YRuIn5 (space group P4/mmm) by PET-MAD-S 1.6 (machine-learned potential) -> elastic constant C44 45.24 GPa, Poisson's ratio (Hill average) 0.266, longitudinal speed of sound in a polycrystal 3.961 km/s, transverse speed of sound in a polycrystal 2.238 km/s, elastic Debye temperature 261.1 K